Computed values

According to r²SCAN, interstitial O at the coincidence interface of C54 TiSi2(001) with Ta-terminated WC-type TaN(0001) (most stable site, one solute atom per 1.38 nm², matched at 7:19 surface cells, rotated by 4.2°, TaN strained by -1.2% and -1.8%, with a the shortest axis and c the longest) (remark: an idealized interface, with no sites tried inside the TaN; the host has moments that may be an artifact) has a nearest Ti neighbour distance from the O solute of 1.96 Å, a nearest Ta neighbour distance from the O solute of 2.04 Å, a nearest N neighbour distance from the O solute of 2.66 Å, a net Bader charge of the O solute of -1.30 e and an O solute Voronoi volume of 11.9 Å³.
According to r²SCAN, interstitial O segregated to the tetragonal WSi₂(110)/TiN(111) interface with Ti termination of the TiN (lowest-energy site, one solute atom per 0.71 nm², 4:9 surface unit cell match, twist angle 0.2°, TiN strain 1.2% and 0.4%) (remark: an idealized interface, with no sites tried inside the TiN) has a nearest Ti neighbour distance from the O solute of 1.94 Å, a nearest W neighbour distance from the O solute of 2.02 Å, a nearest Si neighbour distance from the O solute of 2.46 Å, a nearest N neighbour distance from the O solute of 2.59 Å, a net Bader charge of the O solute of -1.29 e and an O solute Voronoi volume of 9.5 Å³.
At the r²SCAN level, interstitial O at the RuAl(110)/Ti(0001) coincidence interface (ground-state site, 1 solute atom / 1.26 nm², 10:18 surface-cell match, in-plane rotation 5.3°, strain in Ti -2.2% and -4.2%) (remark: an idealized interface, with no sites tried inside the Ti; a lower, rearranged form isn't counted) shows a nearest Ti neighbour distance from the O solute of 1.92 Å and an O solute Voronoi volume of 10.2 Å³.
According to r²SCAN, interstitial O at the coincidence interface of tetragonal MoSi2(110) with Ti(0001) (ground-state site, 1 solute atom / 0.71 nm², 4:9 surface-cell match, in-plane rotation 0.1°, strain in Ti 2.8% and 2.5%) (remark: an idealized interface, with no sites tried inside the Ti) has a nearest Ti neighbour distance from the O solute of 1.90 Å and an O solute Voronoi volume of 10.9 Å³.
At the r²SCAN level, O at the (112̄1)[11̄00] symmetric tilt grain boundary of hcp Ti (lowest-energy site, one solute atom per 0.74 nm²) shows a nearest Ti neighbour distance from the O solute of 2.03 Å and an O solute Voronoi volume of 8.9 Å³.